{"compound": "polar orthorhombic (Pca21) ZrO2 with In on 12.5% of the cation sites and Ta on 12.5% of the cation sites", "system": "stress-free cell, one SQS of composition Zr24In4Ta4O64, uniform +P to -P reversal, polar ↔ spacer layers", "method": "DFT-PBEsol", "remark": "not checked against measurements; another path to the same state is lower", "switching barrier [meV per formula unit]": 65.3}
{"compound": "polar orthorhombic (Pca21) Hf0.5Zr0.5O2 with Si on 3.12% of the cation sites", "system": "stress-free, one quasi-random Zr16Hf15SiO64 cell, uniform polarization reversal with the polar and spacer layers swapping roles", "method": "r2SCAN+rVV10", "remark": "not checked against measurements; another path to the same state is lower", "switching barrier [meV per formula unit]": 79.7}